1. the reaction SiO* → O* + Si* on Al/Ir-terminated IrAl(110): r2SCAN+rVV10//rev-vdW-DF2 (remark: the same calculation in rev-vdW-DF2 missed its lab check; only an estimate, as no saddle converged) transition-state level on the energy profile, with the gas-phase reactant as zero -2.70 eV
2. SiH3OC(CH3)(CHC(CH3)(O))(ads) → acac(ads) + SiH3(ads) on CoSi2(110) (Co/Si-terminated), acac: acetylacetonate: rev-vdW-DF2 (remark: this method missed its lab check; it probably has a faster way to split) transition-state level on the energy profile, with the gas-phase reactant as zero -0.94 eV
3. surface reaction MoOCl4_ads → MoOCl3_ads + Cl_ads on Mo(110) with 10.7 × 10¹⁴ cm⁻² of preadsorbed O, in-plane cell area 1.12 nm²: r2SCAN+rVV10//rev-vdW-DF2 (remark: the same calculation in rev-vdW-DF2 missed its lab check on clean surfaces' barriers; the layer has a lower arrangement that the search missed; the barrier may be far too high, as the path may not begin at the reactant's lowest pose; the layer rearranges into a higher form than its reference, and a lower one may exist; a lower path, on which other bonds change too, may exist) transition-state level on the energy profile, with the gas-phase reactant as zero -2.94 eV
4. the reaction SiI3CH3* → CH3* + SiI3* on Si-terminated PtSi(011) (axes b < a < c): RPBE//rev-vdW-DF2 (remark: only an estimate, as no saddle converged; further bonds break past the saddle) transition-state level on the energy profile, with the gas-phase reactant as zero 1.60 eV
5. the reaction Ir(EtCp)(cod)* → Ir(cyclo[CCH2CH2CHCHCH2CH2CH])(EtCp)* + H* on Ir(111) precovered with 5.0 O per nm², 1.61 nm² cell, cod: 1,5-cyclooctadiene: r2SCAN+rVV10//rev-vdW-DF2 (remark: the same calculation in rev-vdW-DF2 missed its lab check on clean surfaces' barriers; the barrier may be too high, as the path starts above the reactants' lowest state; any barrier to entering the layer is left out) transition-state level on the energy profile, with the gas-phase reactant as zero -1.03 eV
6. reaction RuCp2* → Ru(cyclo[CCHCHCHCH])(Cp)* + H* on Ru(0001) precovered with 1.3 (Cp) per nm², in-plane cell area 1.59 nm²: optB88-vdW//rev-vdW-DF2 (remark: the same calculation in rev-vdW-DF2 missed its lab check on clean surfaces' barriers; any barrier to entering the layer is left out) transition-state level on the energy profile, with the gas-phase reactant as zero -0.56 eV
7. the reaction SiHF3* → SiHF2* + F* on Si-terminated IrSi(011) (axes b < a < c): RPBE//rev-vdW-DF2 (remark: the path may rise further; only an estimate, as no saddle converged; further bonds break past the saddle) transition-state level on the energy profile, with the gas-phase reactant as zero 0.46 eV
8. dissociation of adsorbed SiBrCl3 into SiCl3* and Br* on Si-terminated NbSi2(10-12): RPBE//rev-vdW-DF2 transition-state level on the energy profile, with the gas-phase reactant as zero 0.86 eV
9. the reaction SiH3Cl* → SiH3* + Cl* on Si-terminated NiSi2(111) precovered with 3.3 (EtCp) per nm², 1.54 nm² cell: RPBE//rev-vdW-DF2 (remark: the layer has a lower arrangement that the search missed; the barrier may be too high, as the path starts above the reactants' lowest state; the surface itself rearranges; the search may have missed a lower arrangement of the layer) transition-state level on the energy profile, with the gas-phase reactant as zero 2.04 eV
10. the reaction Cu(hfac)(vtms)* → Cu(CF3C(O)CC(CF3)O)(vtms)* + H* on Al-terminated θ-CuAl2(001) precovered with 15.9 Al per nm², 1.83 nm² cell, hfac: hexafluoroacetylacetonate, vtms: vinyltrimethylsilane, SiC5H12: RPBE//rev-vdW-DF2 (remark: the barrier may be far too high, as the path may not begin at the reactant's lowest pose) transition-state level on the energy profile, with the gas-phase reactant as zero 1.58 eV
11. the reaction Hhfac* → hfac* + H* on Rh(111), Hhfac: hexafluoroacetylacetone (enol), hfac: hexafluoroacetylacetonate: RPBE//rev-vdW-DF2 transition-state level on the energy profile, with the gas-phase reactant as zero 1.08 eV
12. the reaction Si2H6* → 2 SiH3* on Si-terminated C54-TiSi2(111) precovered with 4.4 CH3CH(CH3)O per nm², 1.36 nm² cell: RPBE//rev-vdW-DF2 (remark: the layer has a lower arrangement that the search missed; the surface itself rearranges; counts from the reactant's rearranged layer; the top may be too high, as its layer is in a higher form than the reactant's; the search may have missed a lower arrangement of the layer; only an estimate, as no saddle converged) transition-state level on the energy profile, with the gas-phase reactant as zero 2.34 eV
13. dissociation of adsorbed SiClI3 into adsorbed SiI3 and Cl on the Co/Si-terminated CoSi(100) surface: rev-vdW-DF2 (remark: this method missed its lab check) transition-state level on the energy profile, with the gas-phase reactant as zero -1.82 eV
14. Al(CH3)2F(ads) → Al(CH3)2(ads) + F(ads) on the W(110) surface: optB88-vdW//rev-vdW-DF2 (remark: the same calculation in rev-vdW-DF2 missed its lab check) transition-state level on the energy profile, with the gas-phase reactant as zero -1.19 eV
15. reaction Al(C2H5)3* → Al(C2H5)2* + C2H5* on Al-terminated RuAl(100) precovered with 4.7 C2H5 per nm², in-plane cell area 1.07 nm²: RPBE//rev-vdW-DF2 (remark: the barrier may be too high, as the path starts above the reactants' lowest state; the layer rearranges into a higher form than its reference, and a lower one may exist) transition-state level on the energy profile, with the gas-phase reactant as zero 3.48 eV
16. fragmentation of surface-bound SiI3N(C(CH3)(NCH3))(CH3) into SiI3 and N,N'-dimethylacetamidinate (Me-amd) adsorbates on δ-Ni2Si(100) with nickel termination (lattice constants b < a < c), Me-amd: N,N'-dimethylacetamidinate: RPBE//rev-vdW-DF2 (remark: the path may rise further; only an estimate, as no saddle converged; further bonds break past the saddle) transition-state level on the energy profile, with the gas-phase reactant as zero -0.02 eV
17. decomposition of adsorbed SiF3CH3 to adsorbed SiF2CH3 and adsorbed F on silicon-terminated tetragonal MoSi2(112) with 14.5 preadsorbed fluorine atoms per square nanometer, in-plane cell area 1.24 nm²: RPBE//rev-vdW-DF2 (remark: the layer has a lower arrangement that the search missed; the surface itself rearranges; counts from the reactant's rearranged layer; the top may be too high, as its layer is in a higher form than the reactant's; may include a further rebuilding of the surface) transition-state level on the energy profile, with the gas-phase reactant as zero 3.20 eV, ΔΔE_TS (covered − clean, each vs. gas phase) 1.78 eV
18. Al(CH3CH(CH2)CH3)2(acac)* dissociation into Al(CH3CH(CH2)CH3)2* and acac* on Al/Ni-terminated NiAl(110), acac: acetylacetonate: RPBE//rev-vdW-DF2 (remark: only an estimate, as no saddle converged) transition-state level on the energy profile, with the gas-phase reactant as zero 2.21 eV
19. SiF3CH3(ads) → SiF2CH3(ads) + F(ads) on Si-terminated RhSi(011) (MnP type, axes b < a < c): RPBE//rev-vdW-DF2 transition-state level on the energy profile, with the gas-phase reactant as zero 1.22 eV